DFT (PBEsol) gives Cs2VF4(1 0 0) surface (I4/mmm, tetragonal) (8.5 Å slab) (remark: not the ground state) a work function of 1.07 eV.